Simulation summary

With r²SCAN, we obtain for the asymmetric 40.5° grain boundary (5 -14 3)/(-5 -13 6) (Σ23) in fluorite CoSi2 (remark: a lower structure may exist; may depend on the cell's size) a radius of the largest interstitial hole, to the nearest nucleus of 2.46 Å.
With r²SCAN, we obtain for the (11-22)[1-100] symmetric tilt grain boundary in AlB2-type TiB2 a radius of the largest interstitial hole, to the nearest nucleus of 1.80 Å.
With r²SCAN, we obtain for the Σ3 (22-1)/(001)[1-10] asymmetric tilt grain boundary in rock-salt TaC a radius of the largest interstitial hole, to the nearest nucleus of 1.95 Å.
Calculations on the asymmetric 21.8° grain boundary (1 -5 3)/(1 -17 5) (Σ21) in L12 Al3Sc with r²SCAN yield a radius of the largest interstitial hole, to the nearest nucleus of 2.39 Å.